With r2SCAN + SOC, we obtain for C18H8Cl4O2 (C2/c) a r2SCAN gap with SOC of 2.58 eV.
With r2SCAN + SOC, we obtain for Ba<sub>5</sub>PtSe<sub>4</sub> (I4/mmm, #139) a r2SCAN gap with SOC of 1.43 eV.
With r2SCAN + SOC, we obtain for BiHgO<sub>2</sub>Br (P2<sub>1</sub>/m, #11) a r2SCAN gap with SOC of 1.95 eV.
Calculations on HgIn<sub>4</sub>I<sub>2</sub>Br<sub>2</sub> (C2/m, #12) with r2SCAN + SOC yield a r2SCAN gap with SOC of 0.06 eV.
With r2SCAN + SOC, we obtain for K2CdP2O6 (C2/m) a r2SCAN gap with SOC of 4.23 eV.
Calculations on TaCoGe (F-43m, #216) with r2SCAN + SOC yield a r2SCAN gap with SOC of 1.36 eV.
With r2SCAN + SOC, we obtain for Sr<sub>2</sub>LaTa<sub>3</sub>O<sub>11</sub> (Immm, #71) a r2SCAN gap with SOC of 3.51 eV.
With r2SCAN + SOC, we obtain for TlLu(SeO4)2 (P-3m1) a r2SCAN gap with SOC of 4.63 eV.
Calculations on Hg<sub>2</sub>BeTe<sub>3</sub> (Cmc2<sub>1</sub>, #36) with r2SCAN + SOC yield a r2SCAN gap with SOC of 0.59 eV.
Calculations on Sc<sub>2</sub>Pd<sub>2</sub>BiSb (Pm, #6) with r2SCAN + SOC yield a r2SCAN gap with SOC of 0.20 eV.
With r2SCAN + SOC, we obtain for Y(SH)<sub>2</sub>I (P2<sub>1</sub>/m, #11) a r2SCAN gap with SOC of 2.34 eV.
With r2SCAN + SOC, we obtain for SrCa2PbBr8 (P2/m) a r2SCAN gap with SOC of 3.36 eV.
Calculations on Sr<sub>4</sub>Ta<sub>2</sub>O<sub>9</sub> (P-3c1, #165) with r2SCAN + SOC yield a r2SCAN gap with SOC of 4.71 eV. Experimentally, Sr4Ta2O9 (cubic) has a band gap of 4.81 eV (powder).
With r2SCAN + SOC, we obtain for qtz-C<sub>8</sub>H<sub>4</sub>F<sub>6</sub>N<sub>4</sub>Zn a r2SCAN gap with SOC of 4.81 eV.
Calculations on SrHfTe<sub>3</sub> (C2/m, #12) with r2SCAN + SOC yield a r2SCAN gap with SOC of 0.74 eV.
With r2SCAN + SOC, we obtain for Pa(SO4)2F (P-3m1) a r2SCAN gap with SOC of 2.14 eV.